Computed values

MoTa3(010) surface in Immm by r2SCAN -> surface energy per unit area 2.73 J m-2
AgAs2Sm in Pnma by r2SCAN (remark: 4f moments left out) -> net magnetic moment μ 0.00 μ_B/atom
Rh5HgGa4 in P4/mmm, (110) surface by r2SCAN -> surface energy per unit area 1.49 J m-2
Tl2CdSnTe4 in I-42m by the study of doping limits (r²SCAN+rVV10, against HSE06's band edges) -> n-type dopability limit below the conduction-band minimum (CBM) 0.05 eV